Crystal, Space group, Theory, Computed Eg^dir [eV], Computed SOC-corrected band gap [eV]
C5H6N2O2S, "P-1, no. 2", HSE06 hybrid DFT, 3.75, 3.60